Computed values

## Al₇BN₈ (Cm, No. 8), cobalt interstitial defect, alloy with an ordered atomic arrangement
DD-RSH-CAM results
shortest Co–N bond length, q = +2: 2.03 Å
shortest Co–N bond length, q = +1: 1.91 Å
shortest Co–B bond length, q = 0: 1.85 Å